Calculated properties

crystal, symmetry, case, method, remark, result
VPO3, -, nanosheet, WC, doubtful, electron affinity (EA) 4.93 eV
orthorhombic Au6SnGe, Pmm2, biaxially strained by -1.6% in the (001) plane, PET-MAD-S 1.6 (machine-learned potential), doubtful: it relaxed to a cell whose proportions differ from the given one's by over 8%, elastic strain energy 2.546 meV per atom; mean in-plane stress (negative in compression) -1.477 GPa
ZrTi3Si4, Cc, "+1.5% biaxial strain in the (001) plane, other dimensions held", AM05, -, calculated band gap Eg 0.00 eV
orthorhombic IrCu3, Cmmm, -, r²SCAN, doubtful: it includes the strain energy of another functional's geometry, E_form 0.13 eV atom⁻¹